With r2SCAN meta-GGA, we obtain for monoclinic CaTiTeO6 (space group P2_1) an atomic volume of 12.2 Å³ per atom.